Formula; Symmetry; Case; Method; Remark; Result
Mg2C3 (magnesium sesquicarbide); Pnnm; Ba(Mg) center, substitution level 1/12; HSE06; -; "calculated largest gap near E_F 2.078 eV; calculated energy gap between occupied and unoccupied states 2.078 eV"
cristobalite-like GeSe2; I-42d; Rh substituting for Ge, 1 in 10; vdW-DF2; doubtful: the moment doesn't fit the electron count, so bands are partly filled on this k-mesh; "total magnetization of the cell 0.872 Bohr magnetons; largest single-site spin moment (m_max) 0.386 Bohr magnetons"
HfCuGe2; P4/nmm; (100) surface, 5.6 Å film; HSE06; -; density of states within about 0.2 eV of the Fermi energy 0.484 states/eV per atom
BaCa6Se8Sr; Imm2; -; r2SCAN; -; "hole effective mass (harmonic mean over directions) 0.469 mₑ; energy of mixing ΔE_mix (reference states: BaCa3Se4 and SrCa3Se4, both in space group Imma) 4.159 meV per atom"
Au2Nb2V; I4/mmm; neutral Nb(V) center, cell size N_atoms = 25; r²SCAN+SOC; -; density of states within about 0.4 eV of the Fermi energy 0.682 states/eV per atom
AuCa2Mg; P4/mmm; (110) face, 7.6 Å thin film; PBEsol; doubtful; density of states within about 0.2 eV of the Fermi energy 0.900 states/eV per atom
CaPt3Sc2; P4/mmm; Cd(Ca) center, substitution level 1/4; optB88-vdW; doubtful: it includes the strain energy of another functional's geometry; substitution energy 1.10 eV
As2GaIn2Sb; P-3m1; (10-10) face, 13.6 Å thin film; LDA; doubtful: it includes the strain energy of another functional's geometry; specific surface energy 0.74 J/m²
GaIn2Sr4; R-3m; -; HSE06; -; density of states within about 0.2 eV of the Fermi energy 0.800 states/eV per atom
Cl6CrNaTl2; P-3m1; (10-10) face, 6.0 Å thin film; HSE12s; -; calculated band gap 4.14 eV
TiW2; I4/mmm; (100) surface, 11.0 Å film; r²SCAN+SOC; -; vacuum work function 3.93 eV
IrNdSi3; I4mm; neutral V(Nd) center, 25-atom supercell, elemental reference states; SOGGA; doubtful: it includes the strain energy of another functional's geometry; E_form 5.02 eV
AlN7Sc6; R-3m; C(N) center (site 1 of 4), 14.3% C doping; r2SCAN; -; "cell length a 3.144 angstrom; cell parameter along the c axis 54.57 angstrom; avg. dopant–NN distance (6 neighbors) 2.321 angstrom; per-atom volume change ΔV/V_0 1.729 %"
SrPd4Si; Pmma; Y substituting for Sr, 1 in 4; PBEsol; -; density of states within about 0.4 eV of the Fermi energy 0.335 states/eV per atom
BaPdP; P63/mmc; (11-20) surface, 4.2 Å film; r²SCAN+SOC; -; specific surface energy 0.84 J/m²
MnRh2Al3; P4/mmm; (101) surface, 11.2 Å film; PBEsol; -; total magnetic moment per atom 0.35 Bohr magnetons per atom
Fe2GeMn; F-43m; -; LDA; -; "density of states within about 0.2 eV of the Fermi energy 1.187 states/eV per atom; average band velocity magnitude at E_F 1.692 10⁵ m/s; DOS spin polarization near E_F 34.14 %; largest single-site spin moment (m_max) 2.159 Bohr magnetons"
AuCu3Sn2Bi2; P3m1; -; PET-OMat-S (machine-learned potential); -; lowest zone-center optical phonon frequency (negative if imaginary) 44.99 cm-1
CoPd2; C2/m; (100) face, 14.5 Å thin film; MEAM (force field); -; specific surface energy 1.95 J/m²
Y6Sb2As3Te; P-1; -; r2SCAN; -; "cell length a 4.231 angstrom; cell parameter along the b axis 8.529 angstrom; cell parameter along the c axis 9.513 angstrom"
Fe2Mn5Ni3; Cmmm; (110) face, 9.3 Å thin film; PBEsol; doubtful; specific surface energy 2.55 J/m²
ScAuGa; P-6m2; -; HSE12; -; density of states within about 0.4 eV of the Fermi energy 0.290 states/eV per atom
MoNb3Ru; Cmcm; (001) face, 9.0 Å thin film; PET-OMat-S (machine-learned potential); -; specific surface energy 2.38 J/m²
Cu5La4Y; P4/mmm; K(La) center (14-fold site), 25% K doping; HSE06; -; density of states within about 0.4 eV of the Fermi energy 0.740 states/eV per atom